Calculated properties

formula & case & functional & remark & minimum segregation energy over all sites, relative to the most stable bulk Mo site (negative if bound) [eV] \\
\hline
Cl at the Σ5 symmetric tilt GB in bcc Mo with boundary plane (210) and tilt axis [001] & 1.13 solute atoms per nm² & r2SCAN & this method missed its lab check & -2.71 \\